formula, space group, system, method, remark, result
α-gallium sesquioxide, -, "Alᵢ, charge +3, no free-carrier scattering, 1e20 defects/cm³", HSE06 (partly with r2SCAN force constants) + T-matrix and Boltzmann transport, the same calculation in r2SCAN missed its lab check on dopants that give free carriers; the defect's scattering is probably a little low, mean phonon-defect scattering rate from the force-constant change alone (1.5 THz) 13 ns⁻¹; mean phonon-defect scattering rate from the force-constant change alone (2 THz) 46 ns⁻¹; mean phonon-defect scattering rate from the force-constant change alone (3 THz) 290 ns⁻¹; mean phonon-defect scattering rate from the force-constant change alone (4 THz) 180 ns⁻¹; mean phonon-defect scattering rate from the force-constant change alone (6 THz) 160 ns⁻¹; mean phonon-defect scattering rate from the force-constant change alone (8 THz) 230 ns⁻¹
reactant complex of the gas-phase oxidative addition CuCp + CH3CH2I → Cu(C2H5)CpI, -, singlet, PBE0-D3(BJ)//ωB97X-D3(BJ), not checked against measurements, enthalpy at 298 K relative to the separated reactants -115.9 kJ/mol
the reaction CC(O)CHC(CF)O* → CC(O)CHC(C)O* + F* on Al/Cu-terminated η2-CuAl(001) (axes b < c < a), -, -, harmonic transition-state theory on r2SCAN+rVV10//rev-vdW-DF2, the same calculation in rev-vdW-DF2 missed its lab check on barriers; the surface itself rearranges, "log10 of the forward rate constant in s⁻¹ (200 °C) 10.7; log10 of the forward rate constant in s⁻¹ (300 °C) 11.2; log10 of the forward rate constant in s⁻¹ (400 °C) 11.5; log10 of the backward rate constant in s⁻¹ (300 °C, per site at unit coverages) -7.4"
monoclinic hafnium(IV) oxide, No. 14, "Ti_{Hf}-Si_{Hf} pair, charge +1, spin 1/2, about C1 symmetry, nucleus: Hf with 7 O at 2.05 to 2.23 Å, 3.71 Å from the atom with the most spin", DFT-HSE06, "a lower, rearranged state exists; the isotropic part lacks core polarization", isotropic ¹⁷⁷Hf hyperfine coupling a -8.29 MHz; axial ¹⁷⁷Hf hyperfine coupling b (A∥ = a + 2b) 0.26 MHz
CHOH adsorbed on Mo(321) with a precoverage of 9.0 CO nm⁻², -, 1.11 nm² cell, rev-vdW-DF2, "the layer rearranges into a higher form than its reference, and a lower one may exist; the layer has a lower arrangement that the search missed; the search may have missed a lower arrangement of the layer", shortest bond from adsorbate C to surface Mo 2.11 Å; shortest bond from adsorbate O to surface Mo 2.18 Å; C-H bond length within the adsorbate 1.10 Å; C-O bond length within the adsorbate 1.51 Å; O-H bond length within the adsorbate 0.98 Å
BN, F-43m, "Co on B's site, charge 0, spin 1, about Cs symmetry, nucleus: Co with 4 N at 1.77 to 1.79 Å, part of the defect and with the most spin", PBEsol on HSE06 geometries, "not checked against measurements; the sign means little, as η is near 1", quadrupole coupling eQVzz/h of ⁵⁹Co -30.6 MHz
formation of cyclo[CCHCH(O)CHCH]* and H* from cyclo[CH(O)CHCHCHCH]* on the Ir(100) facet, -, -, r2SCAN+rVV10//rev-vdW-DF2, the same calculation in rev-vdW-DF2 missed its lab check, activation barrier from the adsorbed reactant 0.88 eV
4H-carborundum, -, "P_{Si}-P_{C} pair, 4H polytype, charge +1, spin 1/2, on the hexagonal site of C and the quasi-cubic site of Si, about Cs symmetry, nucleus: P with 3 Si at 2.15 to 2.17 Å and 1 P at 2.20 Å, part of the defect, 2.2 Å from the atom with the most spin", DFT-HSE06, this charge is never the stable one; the isotropic part lacks core polarization, principal ³¹P hyperfine value (smallest in size) 348 MHz; principal ³¹P hyperfine value (middle in size) 349 MHz; principal ³¹P hyperfine value (largest in size) 412 MHz
Si–O bond cleavage in SiF₃-OSi(OH)₃ (SiO₂ cluster model) by acetic acid in aqueous solution, -, "3 further explicit waters, etchant at 1 mol/L, associative path", PBE0-D3(BJ)/SMD//B3LYP-D4, this method missed its lab check, "Gibbs energy of the reactant complex relative to the separated reactants (25 °C) 11.1 kJ/mol; Gibbs energy of the first transition state relative to the separated reactants (Si-O forms, 25 °C) 21.5 kJ/mol; Gibbs energy of the first intermediate relative to the separated reactants (adduct, 25 °C) 17.1 kJ/mol; Gibbs energy of the second transition state relative to the separated reactants (Si-O forms, 25 °C) 47.0 kJ/mol; Gibbs energy of the second intermediate relative to the separated reactants (adduct, 25 °C) 25.6 kJ/mol; Gibbs energy of the third transition state relative to the separated reactants (Si-O breaks and H transfer, 25 °C) 53.8 kJ/mol"
β-Si3N4(0001) with 6.0 NH2 and 6.0 NH per nm², -, "band of the wag of NH2 bonded to Hf and N (mixed with the N-N stretch of NH2 bonded to Hf and N; one mode per cell) at the reacting site after the step N-HfCl3* + N2H4 → N-HfCl2(NHNH2)* + HCl (earlier: HfCl4 binds at N-H and loses Cl as HCl), 1.5 nm² cell", rev-vdW-DF2, such values missed their lab check in r2SCAN+rVV10; the product may have lower forms, harmonic wavenumber 874 cm-1
the product complex of the gas-phase protolysis NbF5 + HBr → NbBrF4 + HF, -, singlet, ωB97M-V//ωB97X-D3(BJ), not checked against measurements, enthalpy at 298 K relative to the separated reactants 3.8 kJ/mol
low quartz (silicon(IV) oxide), -, "Cd_{Si}, charge +1, spin 3/2, about C1 symmetry, nucleus: Si with 4 O at 1.60 to 1.67 Å, 1.67 Å from the atom with the most spin", DFT-HSE06, "a lower, rearranged state exists; the isotropic part lacks core polarization", isotropic ²⁹Si hyperfine coupling a 11.4 MHz; axial ²⁹Si hyperfine coupling b (A∥ = a + 2b) 0.46 MHz
rutile tin(IV) oxide, No. 136, "V_{Sn}-Nb_{Sn} pair, charge -2, spin 1/2, about C1 symmetry, nucleus: Sn with 6 O at 2.06 to 2.07 Å, 3.56 Å from the atom with the most spin", DD-PBE0 on HSE06 geometries, the isotropic part lacks core polarization, isotropic ¹¹⁹Sn hyperfine coupling a 22.6 MHz; axial ¹¹⁹Sn hyperfine coupling b (A∥ = a + 2b) -0.86 MHz
"SiO₂ (nitrided) on SiC (4H polytype, polar planes)", -, O atom (bonded to 2 Si at 1.61 to 1.68 Å with an angle of 125°; 2.5 Å from the defect's centre; 0.9 Å into the amorphous SiO2 from the interface at the Si face (0001) of 4H-SiC) at an O vacancy with added H (charge +1; 0.8 Å into the amorphous SiO2 from the interface at the Si face (0001) of 4H-SiC) in a stack, HSE06 ΔSCF, atoms' shifts narrowly missed their lab check; one small model of the interface; a lower structure may be missing, core-level O 1s binding-energy shift (relative to the same atom without the defect) 1.06 eV
BP (F-43m) with Si on 1.56% of the B sites (6.7×10²⁰ cm⁻³), -, "periodic array of neutral dopants, at the undoped r2SCAN lattice, no spin-orbit coupling", TASK on r2SCAN geometries, the same calculation in HSE06 missed its lab check, Fermi level above the valence band edge 1.626 eV; optical effective mass of the electrons 0.356 m_e; unscreened plasma energy 1.61 eV
cyclo[C(CH₃)(NCH₃)N(CH₃)SiH₂]* → cyclo[C(CH₃)(NCH₃)N(CH₃)SiH]* + H* on the Ni/Si-terminated NiSi(010) surface (axes b < a < c), -, -, harmonic transition-state theory on optB88-vdW//rev-vdW-DF2, "the same calculation in rev-vdW-DF2 missed its lab check on barriers; a bond is so stretched that an adsorbate may be little more than its pieces; no saddle, as the path falls straight to the products", log10 of the forward rate constant in s⁻¹ (200 °C) 13.0; log10 of the forward rate constant in s⁻¹ (300 °C) 13.1; log10 of the forward rate constant in s⁻¹ (400 °C) 13.1